Simulation summary

A (101) slab of EuRu2Si2 (I4/mmm, #139) (a half layer of Eu termination above Ru) was studied in DFT (r2SCAN), where its moment within spheres of topmost atoms (Eu) equals 6.84 μB.
Within r2SCAN+U, a (110) slab of MgFeAlO4 (P4_122, #91) (a half layer of Mg termination above FeAlO3) is found to have a moment within spheres of topmost atoms (Fe) of 3.85 μB.
The (101) surface of K2FeP2O7 (P-421m) (ending in half a plane of O over K, half a plane of O and PO) was studied in r2SCAN+U, where its moment within spheres of topmost atoms (Fe) equals 3.32 μB.
A (0001) slab of Mn2TiS6 (P-3m1, #164) (S termination above Mn, S and S) was studied in r2SCAN+rVV10, where its moment within spheres of topmost atoms (Mn) equals 3.03 μB.
Within DFT (r2SCAN), the (111) surface of Co2B (Fddd) (ending in Co over 2 Co) is found to have a moment within spheres of topmost atoms (Co) of 1.66 μB.
A (10-1) slab of Sr2LuIrO6 (P2_1/c, #14) (O termination above O and O) was studied in DFT (r2SCAN), where its moment within spheres of topmost atoms (Ir) equals 0.73 μB.
Within r2SCAN+U, a (100) slab of pseudobrookite Fe2TiO5 (Fe2TiO5 termination above Fe2TiO5) is found to have a moment within spheres of topmost atoms (Fe) of 3.82 μB.
Within DFT (r2SCAN), a (0001) slab of hexagonal Mn5Si3 (a half layer of Mn termination above Mn3Si3) is found to have a moment within spheres of topmost atoms (Mn) of 3.55 μB.
A (100) slab of Sr2CuTeO6 (I4/m, #87) (2 O termination above Sr2CuTeO2) was studied in DFT (r2SCAN), where its moment within spheres of topmost atoms (Cu) equals 0.47 μB.
A (110) slab of MnGa2Se4 (P-42m, #111) (a half layer of MnSe2 termination above Se) was studied in r2SCAN+rVV10, where its moment within spheres of topmost atoms (Mn) equals 4.22 μB.
The (40-1) surface of Cu2WO5 (C2/m) (ending in O (out of 5 O) over CuW0.5 (out of Cu4W2), 1.5 O (out of 5 O), 3.5 O (out of 5 O), Cu3W1.5 (out of Cu4W2), 4 O (out of 5 O) and 5 O) was studied in DFT (r2SCAN), where its moment within spheres of topmost atoms (Cu) equals 0.56 μB.
A (101) slab of Sc2Fe3Si5 (P4/mnc, #128) (ScSi termination above Si) was studied in DFT (r2SCAN), where its moment within spheres of topmost atoms (Fe) equals 1.74 μB.
The (100) surface of LaCuMnSe3 (P21/m) (ending in Se over Mn, Se and La) was studied in DFT (r2SCAN), where its moment within spheres of topmost atoms (Mn) equals 4.21 μB.
The (100) surface of Rb2CoF4 (I4/mmm) (ending in Rb2CoF4 over Rb2CoF4) was studied in r2SCAN+U, where its moment within spheres of topmost atoms (Co) equals 2.57 μB.
Within DFT (r2SCAN), a (104) slab of CoCu3Al4 (P4/mmm, #123) (CoCu3Al4 termination above CoCu3Al4) is found to have a moment within spheres of topmost atoms (Co) of 0.99 μB.
Within DFT (r2SCAN), the (001) surface of YTiGe (P4/nmm) (ending in Y over Ge) is found to have a moment within spheres of topmost atoms (Ti) of 0.71 μB.
A (20-1) slab of V2Te3 (C2/m, #12) (Te termination above Te and Te) was studied in r2SCAN+rVV10, where its moment within spheres of topmost atoms (V) equals 1.66 μB.
Within DFT (r2SCAN), the (10-1) surface of CeErS3 (P21/m) (ending in S (out of CeS) over S, Er, Ce (out of CeS) and ErS2) (remark: 4f moments left out) is found to have a moment within spheres of topmost atoms (Ce) of 0.84 μB.
Within DFT (r2SCAN), the (103) surface of Ba3Sc2O7 (I4/mmm) (ending in half a plane of Ba over O) is found to have a moment within spheres of topmost atoms (O) of 0.85 μB.
The (01-11) surface of Fe2ScF9 (P-3m1) (ending in half a plane of F over Fe2ScF6) was studied in r2SCAN+U, where its moment within spheres of topmost atoms (Fe) equals 3.96 μB.
Within DFT (r2SCAN), the (10-10) surface of Zr6FeTe2 (P-62m) (ending in Zr over Te) is found to have a moment within spheres of topmost atoms (Fe) of 1.51 μB.
A (121) slab of YbAu4 (I4/m, #87) (YbAu4 termination above YbAu4) was studied in DFT (r2SCAN), where its moment within spheres of topmost atoms (Yb) equals 0.25 μB.
Within DFT (r2SCAN), a (001) slab of Bi2CuO4 (P4/ncc, #130) (CuO4 termination above 4 Bi) is found to have a moment within spheres of topmost atoms (Cu) of 0.61 μB.
Within r2SCAN+U+rVV10, a (01-12) slab of TiBr2 (P-3m1, #164) (Br termination above Ti) is found to have a moment within spheres of topmost atoms (Ti) of 1.60 μB.